First-principles data

compound, system, expt., method, calculated smallest direct gap [eV]
orthorhombic FeLuO3, on the r2SCAN+U structure, "optical gap 2.06 eV (orthorhombic perovskite, powder, direct-transition Tauc fit, UV-vis absorbance)", LC-ωPBE, 8.96